Computed values

hexagonal ZnIn2S4 [P-3m1, #164]
functional: HSE06+D3
average electron effective mass: 0.26 m0